First-principles data

an SnS-type monolayer of GeS, uniform polarization reversal at fixed lattice, at the transition state | r²SCAN+rVV10 (remark: not checked against measurements) | shortest Ge–S interatomic distance for Ge with 5 neighbours 2.33 angstrom | d$_{max}$(Ge–S) for 5-coordinated Ge 3.38 angstrom